Simulation summary

r2SCAN+SOC run on Nb2Ta (C2/m, No. 12) finished: N(E) within ~0.2 eV of EF = 1.390 states/eV per atom, mean Fermi velocity ⟨vF⟩ = 4.674 10⁵ m/s
hybrid DFT (HSE06) run on L12 Pt3Ag, +0.8% uniaxial strain parallel to [001] finished: lowest Γ-point phonon frequency excluding acoustic modes (imaginary reported as negative) = 123.2 cm-1
DFT-LDA run on MgCoGe (P4/nmm) finished: lowest Γ-point phonon frequency excluding acoustic modes (imaginary reported as negative) = 145.0 cm-1
hybrid DFT (HSE06) run on C15 TiCo2 (Fd-3m), +5.4% shear strain between [001] and [110] finished: N(E) within ~0.2 eV of EF = 0.889 states/eV per atom, E(ε) − E(0) = 7.774 meV/atom, shear component of the stress tensor = 5.166 GPa
SCAN run on Ca3Sn2PbSe6 (C2/m, No. 12) (remark: doubtful: it includes the strain energy of another functional's geometry) finished: ΔHf = -1.35 eV per atom
DFT (PBEsol) run on AgCuAl4 (P3m1, No. 156) finished: lowest Γ-point phonon frequency excluding acoustic modes (imaginary reported as negative) = 65.93 cm-1, phonon resistivity ρph perpendicular to c at T = 300 K = 5.386 micro-ohm cm, phonon resistivity ρph parallel to c at T = 300 K = 5.273 micro-ohm cm, electron-phonon coupling constant λ = 0.334, electronic MFP λe (T = 300 K) = 18.09 nm
DFT (PBEsol) run on LuO (P63/mmc, No. 194) finished: ρ0λ within the basal plane = 23.62 10⁻¹⁶ Ω m², ρλ figure of merit for c-axis transport = 6.418 10⁻¹⁶ Ω m²
hybrid DFT (HSE06) run on orthorhombic YInO3 finished: computed minimum direct band gap = 4.284 eV
PBEsol+SOC run on Sr2Fe2OSe2F2 (I4/mmm, No. 139) finished: magnetic moment = 0.89 Bohr magnetons per atom
vdW-DF2 run on BeHg4Se5 (I-4, No. 82), biaxially strained by -2% in the (001) plane finished: E(ε) − E(0) = 2.946 meV/atom, mean in-plane normal stress in the tension-positive convention = -0.787 GPa
hybrid DFT (HSE06) run on AlGa2P2Sb (Cm, No. 8) finished: V/N = 23.0 Å³ per atom
DFT (r2SCAN) run on Ti4RhPd (P4/mmm, No. 123) finished: lowest Γ-point phonon frequency excluding acoustic modes (imaginary reported as negative) = 103.6 cm-1
HISS run on Pb2SeTe (P4/nmm, No. 129), biaxially strained by +0.8% in the (001) plane finished: V/N = 32.2 Å³ per atom
DFT-LDA run on Ga2SeS (R3m, No. 160) finished: computed band-gap energy = 1.03 eV
SevenNet-0 (machine-learned potential) run on HfNb4Mo (Amm2, No. 38) finished: Hill shear modulus = 10.71 GPa, isotropic Young's modulus in the Voigt–Reuss–Hill (VRH) scheme = 31.47 GPa, maximum phonon frequency at Γ (simulation cell) = 165.8 cm-1, mixing energy relative to Hf5Mo and Nb5Mo in the Cmmm structure = 25.21 meV/atom, Poisson's ratio νH in the Hill approximation = 0.470, longitudinal wave velocity of the polycrystalline aggregate = 4.385 km/s
DFT (PBEsol) run on Ti2Ag2C (R-3m, No. 166) (remark: without LO-TO splitting) finished: highest optical phonon frequency at Γ = 685 cm-1